First-principles data

| Crystal | System | Theory | Remark | Result |
|---|---|---|---|---|
| AlP (F-43m) with 6.25% of the P atoms replaced by S (1.5×10²¹ cm⁻³) | neutral dopant in a -43m configuration, repeated periodically, cell clamped at the dopant-free r2SCAN lattice | r²SCAN | not checked against measurements | mean NN distance d_NN of S 2.440 Å; shift of S away from its nominal lattice site 0.00 Å; mean NN distance d_NN of the replaced atom (undoped host) 2.372 Å |
| S-doped 4H-SiC (P6₃mc, 3.0×10²¹ cm⁻³, 6.25% of C sites substituted) | neutral dopant array, 4 Si nearest neighbours, h site, unrelaxed cell (undoped r2SCAN lattice), site symmetry 3m | r²SCAN | not checked against measurements; the structure may be peculiar to so small a cell; another form is close in energy, and other methods may prefer it | mean NN distance d_NN of S 2.246 Å; min. NN distance of S 2.143 Å; maximum nearest-neighbor (NN) distance d_max of S 2.280 Å; shift of S away from its nominal lattice site 0.07 Å; mean NN distance d_NN of the replaced atom (undoped host) 1.886 Å; average linear lattice strain if the cell were allowed to relax 1.113 % |